Simulation summary

Within DFT-PBEsol, the (110) facet of HfTiTaPd intermetallic in P4mm, tetragonal (11.4 Å thick film) is found to have a calculated bandgap energy of 0.00 eV.
Within DFT-PBEsol, the (010) facet of RuRh2Pt6 intermetallic in C2/m, monoclinic (5.8 Å thick film) is found to have an E_vac − EF of 5.54 eV.